DFT results

According to PET-OMAD-S (machine-learned potential), the (001) surface of SrSi2 (P4132) (4.9 Å film) has a surface energy of 0.83 J/m2.

At the DFT (PBEsol) level, the (11-20) facet of Fe1 Ni1 Si4 (R-3m) (thickness t = 3.8 Å) (remark: doubtful: it includes the strain energy of another functional's geometry) shows a surface energy of 1.73 J/m2.

According to r²SCAN+SOC, the (100) facet of ordered Hf₀.₅Zr₀.₅O₂ (I-4m2) (thickness t = 8.0 Å) has an electron affinity of 2.52 eV.

At the MACE-MPA-0 (machine-learned potential) level, Nb1 O8 Ta2 W1 (P-1) (remark: doubtful: it relaxed to a cell whose proportions differ from the given one's by over 8%) shows a bulk modulus of 190 GPa.

According to PBE+D3(BJ), the P(Te) defect in tantalum ditelluride (P6₃/mmc) (1 in every 16 substituted) (remark: doubtful: the cells may differ in a second way, such as a distortion that only some of them made, so their differences needn't come from the stated change) has a substitution energy of 0.30 eV.

At the rev-vdW-DF2 level, α-silver(II) fluoride (Pbca) shows a formation energy of -1.20 eV/atom. Measurements on AgF2 (Pbca) find a formation enthalpy of -86 kcal/mol (298 K).

At the DFT-LDA level, Ge1 O8 Si1 Sn2 (C2) shows a theoretical widest gap near the Fermi level of 1.630 eV and a theoretical gap between filled and empty levels of 1.630 eV.

According to PBE+U, a 2D slab of Cl6 Mg2 Zn1 has an electron affinity of 3.11 eV.

According to DFT (PBEsol), the Se(As) defect (next to 1 Al, 1 Ga and 2 In) in Al1 As4 Ga2 In1 (Pm) (12.5% Se doping) has a lattice constant a of 7.098 Å, a lattice constant b of 4.077 Å, a lattice constant c of 7.158 Å, a mean distance from the doped site to its 4 nearest neighbours of 2.619 Å and a change in volume per atom of 1.544 %.

At the DFT (PBEsol) level, Ir6 Ru1 (C2/m) shows a theoretical band gap of 0.00 eV.

According to PBE+D3(BJ), a (001) thin film of strontium hydride (~14 Å thick, outermost H replaced by Cl) has an ionization energy of 5.72 eV.

At the DFT (PBE) level, MgZnSi2P3N (P1) shows a mean distance from P to its 2 nearest neighbours of 2.262 Å.

According to DFT-LDA, a 2D slab of Hf1 Se4 Ta1 (P2/m) (1 layer thick) has a work function of 5.06 eV.

At the DFT (PBEsol) level, La1 Ru1 Si1 (P4/nmm) shows a density of states within about 0.4 eV of the Fermi level of 0.679 states/eV per atom.

At the rVV10 level, Mo1 Nb1 Te4 (P-6m2) shows a lattice constant a of 3.669 Å and a lattice constant c of 14.04 Å.

At the DFT (PBE) level, the Al(Si) defect in MnP-type platinum silicide (6.25% Al doping) shows a density of states within about 0.4 eV of the Fermi level of 0.225 states/eV per atom.